| compound | space group | system | method | remark | result | lab value |
|---|---|---|---|---|---|---|
| reaction AlCpI* → Al(Cp)* + I* on Al/Ir-terminated IrAl(110) | - | - | rev-vdW-DF2 | this method puts whole depositions too far uphill | ΔE_rxn (species adsorbed separately) -0.02 eV | - |
| NO adsorbed on amorphous HfO2 with 6.7 OH per nm² | - | coverage 0.84 per nm², intact | r2SCAN+rVV10 | not checked against measurements; one small patch, and a learned potential made the glass | E_ads (negative for stable adsorption) -0.45 eV | - |
| CoSi₂(111) without adsorbates, its outer trilayer consisting of one Co plane between two Si planes | - | intact adsorbed O2, surface concentration Γ = 0.91 nm⁻² | r2SCAN on r2SCAN+rVV10 geometries | at best metastable, as a reacted form is lower; a bond of the surface opens | work function after adsorption 5.63 eV | - |
| sinoite (disilicon dinitride oxide) | - | N_O–Hᵢ pair, charge 0, Cs symmetry, local vibrational mode: the 2nd highest of 2, a bend or wag of H across its bond to N | PBEsol at r2SCAN's lattice | may lie within the host's longitudinal optical band | harmonic vibrational wavenumber 1192 cm-1 | - |
| an O vacancy near the interface of amorphous SiO2 on amorphous InGaZnO4 (model 2) | - | 4.4 Å into the amorphous SiO2 from interface 1, at a site bonded to 2 Si | HSE06 | one site in one model; a metastable level; a nearby site is lower; a lower state of another sort isn't counted; not converged with the cell's size; this method missed its lab check; includes rebonding | offset ΔQ of the potential energy minima in the configuration coordinate diagram, +2/+1 10.2 amu^½ Å | - |
| NiAl(110)/O/NiAl(110) sandwich (CsCl-type NiAl, 27.6 O atoms per nm²) | - | layers listed bottom to top, close-packed directions aligned | r2SCAN | an idealized interface; a lower structure may exist | mean net atomic charge of interlayer O (Bader analysis) -1.75 e; shortest oxygen-aluminum distance 1.72 angstrom; shortest oxygen-nickel distance 2.77 angstrom | - |
| B2 CaCd | - | structure optimized with r2SCAN | r2SCAN with spin–orbit coupling + Boltzmann transport with a constant mean free path | the same calculation in r2SCAN missed its lab check | Hall carrier density at 295 K from the absolute value of the average Hall coefficient 14.2 ×10²² cm⁻³; Hall-effect mobility at 295 K per nm of carrier mean free path 0.407 cm²/Vs | - |
| Mo2 supported on Si(100)-2×1 saturated with NH₂ and H (one of each per dimer, all NH₂ on the same side of the row) | - | lowest-energy motif found, surface reactions not excluded | r2SCAN+rVV10 | this method missed its lab check; may include a change of the surface itself; an atom lies within the surface; includes the cost of raising sunken adatoms to the surface; it reacts with the surface, and a lower structure may well be missing | average adatom–adatom binding energy per atom of the cluster, isolated-adatom reference (positive = attractive) 0.49 eV | - |
| adsorbed CO on Si-terminated Mo₃Si(110) | - | - | detailed balance with unit sticking on rev-vdW-DF2 | this method missed its lab check on binding energies | log10(k_des/s⁻¹) at 200 °C -1.4; log10(k_des/s⁻¹) at 300 °C 1.5; log10(k_des/s⁻¹) at 400 °C 3.6 | - |
| a-InGaZnO (In:Ga:Zn = 1:2:1) | - | O atom (neighbours Ga at 1.84 Å (which has 4 O), Ga at 1.86 Å (4 O), Zn at 1.90 Å (4 O); 2.65 Å from the defect) at an O vacancy holding one H (charge +1; as H on metal; the missing O was bonded to 3 Ga; nearest metals Ga at 1.7 Å, Ga at 2.7 Å, Zn at 3.2 Å, Ga at 3.3 Å and Zn at 3.5 Å) | r2SCAN | not checked against measurements; a learned potential made the glass; without the cell's charged background, about 0.2 eV higher per unit of positive charge; with the core hole its sign may differ | initial-state contribution to the O 1s binding energy shift from the average over O atoms in the defect-free film 0.34 eV; initial-state contribution to the O 1s binding energy shift, referenced to the same atom with no defect present 0.49 eV | - |
| a regular Hf-O bond near the interface of amorphous HfO2 on amorphous InGa3Zn2O8 | - | 3.0 Å into the amorphous HfO2 from interface 1, total charge 0, reaction: Hf-O + H2O → Hf-OH + H-O | r2SCAN + harmonic transition-state theory | one path at one site in one model; a route with other bond changes is lower; may include a change elsewhere in the stack; the products have a lower arrangement; only H's modes are counted, with one too many at the saddle; no tunnelling; not checked against measurements | reverse H/D kinetic isotope effect at 125 °C 0.8; reverse H/D kinetic isotope effect at 400 °C 0.9 | - |
| Hf2Al | I4/mcm | - | r2SCAN | - | cell parameter a 6.807 angstrom; lattice parameter c 5.240 angstrom | a = 6.785, c = 5.385 Å (CuAl2 type) |
| gas-phase ion-pair formation e⁻ + GaMe2(OH) → GaMe(OH)⁺ + CH3⁻ + e⁻ | - | - | ωB97M-V//ωB97X-D3(BJ) | not checked against measurements | 0 K thermochemical threshold energy 9.82 eV | - |
| InGaZnO₄ (amorphous, low density, 5.53 g/cm³) | - | O atom (bonded to 1 In, 2 Ga and 1 Zn at 1.85 to 2.50 Å), defect-free quenched configuration #8 | LAK on r2SCAN geometries | such values missed their lab check; a learned potential made the glass | ¹⁷O quadrupolar coupling constant C_Q 2.56 MHz | - |
| pair of neutral N and Ag atoms in vacuum | - | lowest-energy state found, zero impact parameter, as a function of c.m. collision energy | scalar-relativistic MP2 | not checked against measurements | minimum approach distance at an energy of 1 eV 1.610 angstrom; minimum approach distance at an energy of 3 eV 1.488 angstrom; minimum approach distance at an energy of 10 eV 1.284 angstrom; minimum approach distance at an energy of 30 eV 1.076 angstrom; minimum approach distance at an energy of 100 eV 0.836 angstrom; minimum approach distance at an energy of 300 eV 0.637 angstrom | - |
| reaction Ta(N(CH3)2)5(NH2)* → Ta(N(CH3)2)4(NH2)* + N(CH3)2* on N-terminated ε-TaN(10-11) | - | - | r2SCAN+rVV10//rev-vdW-DF2 | this method puts whole depositions too far uphill | ΔE_rxn (species adsorbed separately) -2.56 eV | - |
| SiO₂ (amorphous, 4.1 surface OH per nm²) | - | C atom (in C4H12NSi; bonded to N and 3 C) of the adsorbed product of the step O-H* + SiH2(NHtBu)2 → O-SiH2(NHtBu)* + tBuNH2, surface concentration Γ = 0.69 nm⁻² | HSE06 ΔSCF on r2SCAN+rVV10 geometries | its lab check passed, but had no case like this; one small patch, and a learned potential made the glass; the surface is metastable, as it has a lower form; the product may have lower forms | C 1s XPS binding energy referred to the vacuum level of the surface before adsorption and calibrated to a single measured peak 291.65 eV | - |
| tetragonal Pt₈In₂As | P4/mmm, tetragonal | structure optimized with r2SCAN | r2SCAN + Boltzmann transport with a constant relaxation time | this method missed its lab check on Hall coefficients for a constant mean free path | ordinary Hall coefficient for B ∥ a and ωcτ ≪ 1 at 295 K (RH < 0 for electrons) 5.62 ×10⁻¹⁰ m³/C; ordinary Hall resistivity per unit field ρH/B at 295 K for weak B along c (negative for electron-like conduction) 9.56 ×10⁻¹⁰ m³/C; direction-averaged ordinary low-field Hall coefficient RH at 295 K (negative for electrons) 6.93 ×10⁻¹⁰ m³/C | - |
| 180° domain wall on the (010) plane of Pca2_1 Hf₀.₈₇₅Ce₀.₁₂₅O₂ | - | tetragonal distortion pattern preserved across the wall, polar layers aligned, single random configuration of 216 sites | r2SCAN+rVV10 | not checked against measurements | σDW 316 mJ/m²; mean barrier for the wall to move one step, held flat (with oxygen staying in its cation tetrahedron) 35 mJ/m² | - |
| elementary step CH₃CH₂CH₃* → CH₃CH₂CH₂* + H* on the Si-terminated (210) surface of TiSi (cell with b < c < a) | - | - | harmonic transition-state theory on RPBE//rev-vdW-DF2 | the reactant is unbound in this method, so this means little | log10(k1/s⁻¹), forward step, T = 200 °C -1.0; log10(k1/s⁻¹), forward step, T = 300 °C 1.2; log10(k1/s⁻¹), forward step, T = 400 °C 2.8 | - |
| AlN(10-10), with one NH2 on each top Al and one H on each top N, after replacing 2.2 NH2 per nm² by F | - | reaction NH2(surface) + 1/2 F2(g) → F(surface) + 1/2 N2(g) + H2(g), 0.93 nm² supercell | r2SCAN+rVV10 | not checked against measurements | mean differential reaction energy over the range from zero to this coverage -3.27 eV | - |
| c-boron monophosphide | - | W_B defect, q = +1, spin state 2S = 2 | PBEsol (partly with r2SCAN force constants) + T-matrix | not checked against measurements; leaves out scattering by the defect's spin or reorientation; from a small supercell, whose images affect the defect strongly | resonance frequency for phonon scattering 2.5 THz | - |
| hexagonal lanthanum sesquioxide | - | Sb_La defect, charge -2, on the O site with 4 La at 2.37 to 2.45 Å, atom: O with 1 Sb at 2.17 Å, 5 La at 2.54 to 3.00 Å and 1 O at 2.78 Å, 2.2 Å from the defect | PBEsol ΔSCF on r2SCAN geometries | such values missed their lab check | O 1s core-level shift relative to the same site in the perfect crystal 0.64 eV; O 1s XPS chemical shift vs. the mean of all oxygen sites in the defect-free crystal 0.38 eV | - |
| wz-AlN:Mg,Ti with 16.7% Mg and 16.7% Ti as percentages of all cation sites | - | (0001) film, -3% biaxial strain, one Al₃₂Mg₈Ti₈N₄₈ SQS | r2SCAN+rVV10 | - | mean Z*⊥(Al), perpendicular to c 2.63 e; mean transverse (Born) effective charge Z*T of Al for displacement and polarization along c 2.75 e; mean Z*⊥(Mg), perpendicular to c 1.87 e; mean transverse (Born) effective charge Z*T of Mg for displacement and polarization along c 2.02 e; mean Z*⊥(Ti), perpendicular to c 3.47 e; mean transverse (Born) effective charge Z*T of Ti for displacement and polarization along c 3.61 e | - |
| electron-induced dipolar dissociation of gaseous ZrCl₃(OCH₂CF₃) into Cl⁻ and rearranged ZrCl₂(OCH₂CF₃)⁺ | - | - | r2SCAN-D4//ωB97X-D3(BJ) | not checked against measurements | 0 K thermochemical threshold energy 8.18 eV | - |
| layered Ruddlesden-Popper perovskite Ca₄Ti₃O₁₀ | - | P21/c, zero stress, ideal RP cell axes, a ≤ b | r2SCAN+rVV10 | this method missed its lab check; the Ruddlesden-Popper cell can't hold tilts that may lower it | wavenumber of the soft transverse optical phonon polarised along a 82 cm-1; frequency of the soft mode polarized along b 82 cm-1; frequency of the soft mode polarized along c 229 cm-1; fractional soft-mode contribution to ε_ion along a 0.27; relative contribution of the soft mode to the lattice dielectric constant along b 0.27; relative weight of the soft mode in the phonon part of the permittivity (E ∥ c) 0.23 | - |
| α-Al₂O₃ (surface orientation (0001), no adsorbates) | - | ordered monolayer of the amine C8H19N (R-NH2 → RNH2*, R = octyl), surface density 5.11 molecules per nm², 1 in each cell | BEEF-vdW on rev-vdW-DF2 geometries | not checked against measurements | SAM formation energy per molecule vs the unfunctionalized surface and gas-phase precursor (negative if exothermic) -1.61 eV | - |
| gas-phase reaction Mo((CH3)3CN)2Cl2 → Mo((CH3)3CN)(NH)Cl2 + CH3C(CH2)CH3 | - | - | transition-state theory on ωB97M(2)//PBE0-D3(BJ) with Lindemann falloff | the same calculation in ωB97M-V missed its lab check on main-group rates | log10 of the rate constant in s⁻¹ at 300 °C in 100 Pa of N₂ -6.9 | - |
| dissociative electron attachment to gas-phase SO₂F₂ yielding SOF₂⁻ + O | - | - | B2GP-PLYP-D3(BJ)//ωB97X-D3(BJ) | not checked against measurements | 0 K thermochemical threshold energy 2.87 eV | - |
| α-AlF3(01-12) with one added AlF3 unit | - | reaction Al* + 3 F* + 3 SiCl4(g) → AlCl3(g) + 3 SiFCl3(g) at the added Al atom (originally bonded to 5 F), 1.92 nm² cell | RPBE//r2SCAN+rVV10 | r2SCAN+rVV10 missed its lab check on which materials etch | overall energy of reaction per atom etched 1.05 eV | - |
| the reaction Al(CH3)2* + MoO2Cl2* → Al(CH3)2Cl* + MoO2Cl* on Mo(110) | - | - | RPBE//rev-vdW-DF2 | this method puts whole depositions too far uphill | ΔE_rxn (species adsorbed separately) 0.04 eV | - |
| reaction CHNH(a) → CNH(a) + H(a) on PtSi(011), Si termination, b < a < c axis convention | - | - | RPBE//rev-vdW-DF2 | - | activation energy (Ea) relative to the adsorbed reactant state 1.26 eV | - |